DFT results

Compound; Symmetry; System; Functional; Remark; Result; observed
La₆RuSn₂; P6̄2m, #189; -; r²SCAN+SOC; -; calculated energy gap 0.00 eV; -
LaPdIn4; Cmcm; (110) surface, 13.2 Å film; HSE06; doubtful: it includes the strain energy of another functional's geometry; E_surf 0.92 J/m2; -
Zr₅Te₄; I4/m, #87; substitutional scandium on the zirconium site (12-fold site), 1-in-15 replacement; r2SCAN; -; "lattice constant a 10.86 Å; length of lattice vector c 3.889 Å; average nearest-neighbor distance at the 12-coordinate dopant site 3.163 Å; relative variation of the volume per atom 0.180 %"; -
Mg₃TiRh₄; R3̄m, #166; (112̄0) surface, 8.7 Å thick layer; r2SCAN; -; E_surf 1.84 J/m2; -
Ti₂VPd₉; P4/mmm, #123; neutral antisite palladium on the vanadium sublattice, 48-atom supercell, referenced to the pure elements; MACE-MPA-0 (machine-learned potential); -; formation energy 0.23 eV; -
Ni₇Al; I4/mmm, #139; (100) surface, 8.7 Å thick layer; r²SCAN+rVV10; doubtful: it includes the strain energy of another functional's geometry; E_surf 2.82 J/m2; -
KVS₂O₈; R3̄, #148; neutral native oxygen interstitial, 36-atom host supercell; PBEsol0; -; "calculated HOMO-LUMO energy gap ΔEHL 1.607 eV; net spin magnetisation per cell 4 μB; largest single-site spin moment (m_max) 1.597 μB"; -
In₂Ag₁₂AlGa; I4/mmm, #139; -; AM05; -; calculated energy gap 0.00 eV; -
Heusler TiCu₂Al; -; substitutional silver on the aluminum site, 1-in-8 replacement; r²SCAN+SOC; -; density of states N(E) averaged over approximately EF ± 0.4 eV 0.369 states/eV per atom; -
Rh₃Ni₂CuAl₆; C2/m, #12; -; HSE06; -; density of states N(E) averaged over approximately EF ± 0.4 eV 0.332 states/eV per atom; -
CrIr₂Pd; R3̄m, #166; -; SevenNet-l3i5 (machine-learned potential); -; volume per atom 14.2 Å³ per atom; -
D022 TiAl₃; -; -; r2SCAN; -; "lattice constant a 3.825 Å; length of lattice vector c 8.555 Å"; a = 3.848 Å (tetragonal)
Cd4HgSe2Te3; R3m; (010) surface, 4.5 Å film; PET-OMat-S (machine-learned potential); -; E_surf 0.14 J/m2; -
Nb2C; P-3m1; Mn substituting for Nb, 1 in 18; MS-PBEl; doubtful: it includes the strain energy of another functional's geometry; energy of substitution 1.27 eV; -
In2Ga3AsSb4; Imm2; (010) surface, 8.8 Å film; r2SCAN; -; VBM depth below vacuum 4.69 eV; -
AsS₂; P2₁, #4; substitutional cobalt on the sulfur site (site 3 of 8), 1-in-16 replacement; PBEsol+SOC; -; "net spin magnetisation per cell 1.001 μB; largest single-site spin moment (m_max) 0.925 μB; maximum absolute local orbital moment 0.092 μB"; -
Zr₂InC; R3̄m, #166; neutral boron at an interstitial site, 52-atom host supercell; r²SCAN+SOC; -; density of states N(E) averaged over approximately EF ± 0.4 eV 0.311 states/eV per atom; -
Cs4AuBr3; Cmmm; neutral Au vacancy, 32-atom cell; SOGGA; -; "net spin magnetisation per cell 1.003 μB; largest single-site spin moment (m_max) 0.009 μB"; -
TiMo₂Se₂Te₄; P3m1, #156; substitutional bismuth on the tellurium site (site 2 of 4), 1-in-16 replacement; LDA; doubtful: the moment doesn't fit the electron count, so bands are partly filled on this k-mesh; "net spin magnetisation per cell 0.724 μB; largest single-site spin moment (m_max) 0.073 μB"; -
Ga₄AlP₃As₂; R3m, #160; (112̄0) surface, 5.9 Å thick layer; TM; doubtful: it includes the strain energy of another functional's geometry; E_surf 0.88 J/m2; -
Sr₂Ni₂Pd₄Sn; C2, #5; -; PET-OMat-S (machine-learned potential); -; bulk modulus 86 GPa; -
ScIn₂N₃; P3̄m1, #164; (101̄0) surface, 8.5 Å thick layer; LDA; -; vacuum work function 5.35 eV; -
ordered Sn₀.₅Ge₀.₅O₂; I4₁md, #109; substitutional antimony on the germanium site, 25% Sb substitution; r2SCAN; -; "lattice constant a 6.593 Å; length of lattice vector c 6.208 Å; average nearest-neighbor distance at the 6-coordinate dopant site 2.026 Å; relative variation of the volume per atom 4.966 %"; -
MgScZrIr; F4̄3m, #216; -; PBEsol; -; "polycrystalline longitudinal sound velocity 4.849 km s⁻¹; vt (polycrystal) 2.416 km s⁻¹; elastic Debye temperature θD 306.0 K"; -
RhPtGe2; Pmn21; (010) surface, 11.1 Å film; optPBE-vdW; doubtful: it includes the strain energy of another functional's geometry; E_surf 1.85 J/m2; -
Sr₃ScTi₂O₉; P3̄m1, #164; -; r2SCAN; -; density of states N(E) averaged over approximately EF ± 0.4 eV 0.417 states/eV per atom; -
ordered GaAs₀.₈Sb₀.₂; I4̄m2, #119; (100) surface, 6.1 Å thick layer; HSE06; -; "average distance from each atom to its closest neighbor 2.476 Å; distance between the top and bottom atomic planes of the slab 4.845 Å; min. internuclear distance 2.449 Å"; -
Ba₂BiNbO₆; C2/c, #15; substitutional zirconium on the bismuth site, 1-in-4 replacement; r2SCAN; -; "lattice constant a 8.500 Å; lattice parameter b 8.586 Å; length of lattice vector c 8.483 Å; average nearest-neighbor distance at the 6-coordinate dopant site 2.140 Å; relative variation of the volume per atom -1.782 %"; -
Zr₂Ni₃Sn₂; R3m, #160; neutral zirconium vacancy (11-fold site), 28-atom supercell, referenced to the pure elements; PET-OMAD-S (machine-learned potential); -; formation energy 2.74 eV; -
Ba₂HfO₄; I4/mmm, #139; -; HSE06@PBE; -; calculated energy gap 4.97 eV; -
NiCu₂Al₂; -; (0001)-oriented film, ≈10-Å-thick layer with the outermost Al substituted by Mn, indices in the ordered crystal's lattice basis; HSE06; doubtful: the run may have ended in a false, metastable or unconverged electronic or spin state; vacuum work function 4.14 eV; -
Zr₅C₃N₂; C2/m, #12; substitutional niobium on the zirconium site (site 3 of 3), 1-in-15 replacement; HSE06; -; density of states N(E) averaged over approximately EF ± 0.4 eV 0.207 states/eV per atom; -